DFT results

bare TiN(100) slab, bis(N,N'-diisopropylacetamidinato)manganese adsorbed on a full inhibitor layer of aniline (bound by aniline → C6H6N* + ½ H2; 4.5 per nm²), in-plane cell area 1.78 nm²
functional: transition-state theory on optB88-vdW//r2SCAN+rVV10
remark: not checked against measurements; with estimated vibrations
log10 of the rate constant of molecular desorption in s⁻¹ (150 °C): 10.2
log10 of the rate constant of molecular desorption in s⁻¹ (250 °C): 12.2

clean molybdenum (110) surface, WCl5 adsorbed, in-plane cell area 1.12 nm²
functional: RPBE//r2SCAN+rVV10
remark: not checked against measurements
molecular adsorption energy (negative if bound): -3.54 eV

bare Cu(111), reaction [C6H6N]* + SiH3(NSi2H6) → NSi2H6* + [C6H6N]SiH3 at a full inhibitor layer of aniline (bound by aniline → C6H6N* + ½ H2; 5.4 per nm²), less one molecule per cell,, 1.48 nm² cell, gas at 10 Pa
functional: transition-state theory on r2SCAN+rVV10
remark: not checked against measurements; a higher saddle may lie on the way; from a constrained structure, not a true saddle; other bonds change too; the by-product is still bonded; the top may be a constrained point on the way into the layer; with estimated vibrations
log10 of the net rate per site in s⁻¹, ignoring competing reactions (150 °C): -16.8
log10 of the net rate per site in s⁻¹, ignoring competing reactions (250 °C): -13.6
log10 of the net rate per site in s⁻¹, ignoring competing reactions (350 °C): -11.4

methylated amorphous SiO2 (a model of SiOCH), with 2.8 Si-CH3 and 1.4 OH per nm², bis(1-dimethylamino-2-propoxo)nickel adsorbed, 1.45 nm² cell
functional: transition-state theory on rev-vdW-DF2//r2SCAN+rVV10
remark: not checked against measurements; one patch of a glass that a learned potential made; the slab may have a lower form
Arrhenius activation energy of molecular desorption (250 °C): 1.12 eV
log10 of the rate constant of molecular desorption in s⁻¹ (150 °C): 5.5
log10 of the rate constant of molecular desorption in s⁻¹ (250 °C): 8.0
log10 of the rate constant of molecular desorption in s⁻¹ (350 °C): 9.7
log10 of the rate constant of molecular desorption in s⁻¹ (450 °C): 11.0

Si(110):H with one Si–H bond per top-layer atom, reaction Si-H* + HfCl4 → Si-HfCl3* + HCl, at a gas pressure of 10 Pa, in a 1.25 nm² simulation cell
functional: transition-state theory on ωB97M-V//r2SCAN+rVV10
remark: r2SCAN+rVV10 missed its lab check on sticking probabilities; with estimated vibrations
log10 of the rate constant of the reaction from the adsorbed state in s⁻¹ (250 °C): -9.3

clean tungsten (110) surface, reaction AlEt3 → C6H14Al* + H* (by C-H scission; AlEt3 = triethylaluminium) at a full inhibitor layer of butanethiol (bound by BuSH → C4H9S* + ½ H2; 6.1 per nm²), less one molecule per cell,, in-plane cell area 1.48 nm²
functional: rev-vdW-DF2//r2SCAN+rVV10
remark: not checked against measurements; from a constrained structure, not a true saddle; the inhibitors move aside, over an unknown barrier; the reference layer relaxed to a lower form; the top may be a constrained point on the way into the layer
transition-state energy (relative to the separated reactants): 0.83 eV
shift of the transition-state energy by the inhibitor (inhibited less uninhibited surface, each at its best site): 2.74 eV

hydroxylated monoclinic HfO2(-111) slab with a terminal OH density of 2.3 nm⁻² and a bridging OH density of 2.3 nm⁻², reaction O-H* + MoOCl4 → O-MoOCl3* + HCl, in-plane cell area 1.31 nm²
functional: r2SCAN+rVV10
length of the new Mo-O bond in the product: 1.79 Å

TiN(111), with a full layer of NH in the places of the next N versus amorphous SiO2 with 4.1 OH per nm², initial uptake of (cyclopentadienyl)tris(dimethylamido)hafnium with no inhibitor, precursor pressure at the surface 10 Pa
functional: transition-state theory on optB88-vdW//r2SCAN+rVV10 (no better than guessing on published processes)
remark: r2SCAN+rVV10 missed its lab check on sticking probabilities; first steps on ideal surfaces, not a film's selectivity; one patch of a glass that a learned potential made; the slab has a lower form; this approach missed its lab check on selectivity; uptake on NH-covered TiN may be too high
log10 of the uptake rate on NH-covered TiN over that on SiO2 (150 °C): -18.5
log10 of the uptake rate on NH-covered TiN over that on SiO2 (250 °C): -16.7
log10 of the uptake rate on NH-covered TiN over that on SiO2 (350 °C): -15.5

Co native oxide surface model: wurtzite CoO(0001), 5.7 OH/nm², all bridging, reaction [C6H6N]* + Ru(tmm)(CO)3 → [C6H6N]Ru(tmm)(CO)2* + CO (Ru(tmm)(CO)3 = tricarbonyl(trimethylenemethane)ruthenium) at a full inhibitor layer of aniline (bound by aniline + OH* → C6H6N* + H2O; 3.6 per nm²), at a gas pressure of 10 Pa, in a 1.40 nm² simulation cell
functional: transition-state theory on rev-vdW-DF2//r2SCAN+rVV10
remark: not checked against measurements; from a constrained structure, not a true saddle; this method nearly closes the oxide's gap; with estimated vibrations
log10 of the rate constant of the reaction from the adsorbed state in s⁻¹ (250 °C): -28.3

OH-terminated a-MoO3 (4.1 OH/nm²) as a model for molybdenum native oxide, reaction [C5H5N]* + Ru(tmm)(CO)3 → [C5H5N]Ru(tmm)(CO)2* + CO (Ru(tmm)(CO)3 = tricarbonyl(trimethylenemethane)ruthenium) at a full inhibitor layer of pyridine (bound by pyridine → C5H4N* + H*; 2.0 per nm²), in-plane cell area 1.46 nm²
functional: rev-vdW-DF2//r2SCAN+rVV10
remark: not checked against measurements; one patch of a glass that a learned potential made
reaction energy (from the separated reactants to the separated products): 1.44 eV

amorphous Al2O3 with 7.2 OH per nm², reaction [C6H6N]* + ZnEt2 → Et* + [C6H6N]ZnEt (ZnEt2 = diethylzinc) at a full inhibitor layer of aniline (bound by aniline + OH* → C6H6N* + H2O; 4.5 per nm²), 1.11 nm² cell
functional: r2SCAN+rVV10
remark: one patch of a glass that a learned potential made; the slab has a lower form
reacting Zn-N distance at the transition state: 2.09 Å
reacting C-Al distance at the transition state: 2.25 Å
reacting Zn-C distance at the transition state: 2.08 Å
reacting N-Al distance at the transition state: 2.01 Å

clean ruthenium (0001) surface, reaction Ru(tmm)(CO)3 → C7H5O3Ru* + H* (by C-H scission; Ru(tmm)(CO)3 = tricarbonyl(trimethylenemethane)ruthenium) at a full inhibitor layer of butylsilane (bound by SiH3(nBu) → SiC4H10* + H2; 6.3 per nm²), less one molecule per cell,, at a gas pressure of 10 Pa, in a 1.57 nm² simulation cell
functional: transition-state theory on optB88-vdW//r2SCAN+rVV10
remark: not checked against measurements; from a constrained structure, not a true saddle; the final products' energy is unknown; the inhibitors move aside, over an unknown barrier; the reference layer relaxed to a lower form; with estimated vibrations
log10 of the net rate per site in s⁻¹, ignoring competing reactions (150 °C): -57.2
log10 of the net rate per site in s⁻¹, ignoring competing reactions (250 °C): -46.5
log10 of the net rate per site in s⁻¹, ignoring competing reactions (350 °C): -39.2